Compound	Symmetry	Case	Theory	Remark	Surface energy σ [J m⁻²]
WP(11-20) slab	No. 187	t_film = 11.2 Å	DFT (PBE)	doubtful: it includes the strain energy of another functional's geometry	2.42
PdAg2(001) slab	No. 71	t_film = 13.0 Å	DFT (PBEsol)	doubtful: it includes the strain energy of another functional's geometry	1.31